{"formula": "MgZnSe2", "sg": "P-4m2", "case": "P on Mg's site, an ordered alloy", "xc": "G₀W₀@r2SCAN + r2SCAN+rVV10 relaxation energies", "remark": "a charge may not be stable; the host's gap may be too narrow; not converged with the cell's size; not checked against measurements", "transition level above valence band (+2/+1) [eV]": 0.96}
{"formula": "substitutional Si–Se vacancy complex, with Si at the W site, in freestanding monolayer 2H-WSe2", "xc": "r2SCAN+rVV10 with spin–orbit coupling", "remark": "such values missed their lab check", "transition level above valence band (+1/0) [eV]": -0.13, "transition level below conduction band (+1/0) [eV]": 1.54, "transition level relative to the vacuum level (+1/0) [eV]": -5.22, "transition level above valence band (0/-1) [eV]": 0.78, "transition level below conduction band (0/-1) [eV]": 0.63, "transition level relative to the vacuum level (0/-1) [eV]": -4.31}
{"formula": "rhombohedral BaTiO3", "case": "Ti-site In", "xc": "DD-RSH-CAM", "remark": "set by a bond between the host's own atoms, which hardly bind the guest; this method missed its lab check", "transition level above valence band (+1/-1) [eV]": 1.25, "transition level below conduction band (+1/-1) [eV]": 3.94}
{"formula": "cubic Sc2O3", "case": "O-site N, net spin 2 μB at charge +3 and 1 μB at charge +2", "xc": "HISS", "remark": "one charge is never the lowest (negative U); this method missed its lab check", "transition level above valence band (+3/+2) [eV]": 1.64, "transition level below conduction band (+3/+2) [eV]": 5.01}